Computed values

Within PBEsol0, neutral Zn$_\text{Be}$ (site 1 of 3) in Zn$_{3}$CdBe$_{3}$S$_{7}$ (R3m) (simulation box of 42 atoms) is found to have a calculated maximum gap around the Fermi energy of 3.584 eV and a calculated HOMO-LUMO energy gap ΔE$_{HL}$ of 3.584 eV.